DFT results

At the DFT-r2SCAN level, an O atom (bonded to 2 In, 1 Ga and 1 Zn; 3.50 Å from the defect) at an O vacancy with one H 2.7 Å away (charge -1; as H on metal; the missing O was bonded to 1 In, 1 Ga and 1 Zn; the metals nearest to the vacant site are Zn at 1.8 Å, In at 1.8 Å, In at 2.8 Å, In at 2.9 Å and Ga at 3.1 Å) in a-InGaZnO (In:Ga:Zn = 4:2:3) (remark: such values missed their lab check; a learned potential made the glass; metals trap two of the electrons, and in HSE06 such forms are almost never as stable as charge +1) shows a ¹⁷O quadrupole coupling constant (C_Q) of 3.22 MHz and an asymmetry parameter of the nuclear quadrupole interaction of 0.61.
According to LC-ωPBE-D3(BJ)/SMD//B3LYP-D4, the aqueous cleavage of the Si-O bond of Si(OH)2-O in the ring Si(OH)2O(SiH2O)2 (a cluster model of strained SiO2) by HO2⁻ (keeping its O-O bond) (3 further explicit waters, etchant at 1 mol/L, associative path) (remark: this method missed its lab check) has a Gibbs free energy of the reactant complex relative to the separated reactants at 25 °C of -21.1 kJ/mol, a ΔG‡(TS1) vs. separated reactants (Si–O formation, 25 °C) of 29.1 kJ/mol, a Gibbs free energy change for forming the intermediate adduct from the separated reactants at 25 °C of 2.2 kJ/mol, a G_rel(TS2) at 25 °C (Si–O bond rupture, isolated reactants = 0) of 36.8 kJ/mol and a ΔG_PC relative to isolated reactants (T = 25 °C) of -8.0 kJ/mol.
According to r2SCAN+rVV10, the reaction O-H* + O-AlEt2* → (O)2AlEt* + C2H6 (later ligand exchange; following O-H* + AlEt3 → O-AlEt2* + C2H6; the grafted Al is bonded to one O and one OH of the surface) on hydroxylated hexagonal La₂O₃(0001) (10.0 OH nm⁻²) (1.20 nm² simulation cell) (remark: may be largely strain; other bonds change too) has a zero-point correction to ΔE_rxn, to the separated products of 0.01 eV.
According to DD-PBE0 on HSE06 geometries, a Ti_Al-Hᵢ pair in AlN (charge -1, spin 1/2, about Cs symmetry, nucleus: Al with 4 N at 1.83 to 1.91 Å, 3.17 Å from the atom with the most spin, mean of 2 alike) (remark: the isotropic part lacks core polarization) has an a_iso(²⁷Al) of 23.7 MHz and a b(²⁷Al) = (A_∥ − A_iso)/2 of 1.46 MHz.